{"compound": "HgNa₂S₄Si", "space_group": "I4̄2m", "system": "on the lattice of Na2HgSiSe4", "method": "HSE06", "average nearest-neighbour interatomic distance [Å]": 2.424, "average distance from the S site to its first coordination shell [Å]": 2.168}
{"compound": "GaNaS₂", "space_group": "I4/mcm", "method": "r2SCAN", "hole effective mass mh* harmonically averaged over directions [m_e]": 0.890, "frequency of the highest optical mode at Γ in the computed cell [cm^-1]": 391.2}
{"compound": "AgAl₅", "space_group": "P1̄", "method": "EAM (force field)", "min. optical phonon freq. at Γ (imag. as negative) [cm^-1]": 78.19}
{"compound": "Al₂CuPt₃", "space_group": "P3m1", "system": "+3.6% biaxial strain in the (0001) plane", "method": "r2SCAN", "density of states N(E) averaged over approximately EF ± 0.2 eV [states/eV per atom]": 0.475, "strain-induced change in total energy [meV per atom]": 28.49, "average in-plane normal stress (+ tensile, − compressive) [GPa]": 7.698}
{"compound": "MgCdZn2Te4", "space_group": "Cm", "method": "PBEsol", "volume per atom [Å3/atom]": 30.7}
{"compound": "IrNi", "space_group": "Pm3̄m", "method": "PBEsol+SOC", "density of states N(E) averaged over approximately EF ± 0.2 eV [states/eV per atom]": 1.216}
{"compound": "CdHg2ZnTeS3", "space_group": "Amm2", "system": "+6.75% shear strain between [010] and [001]", "method": "PET-MAD-S 1.6 (machine-learned potential)", "remark": "without LO-TO splitting", "top zone-centre optical mode [cm^-1]": 287}
{"compound": "LaLuS₂", "space_group": "P4/mmm", "method": "r2SCAN", "volume per atom [Å3/atom]": 22.6}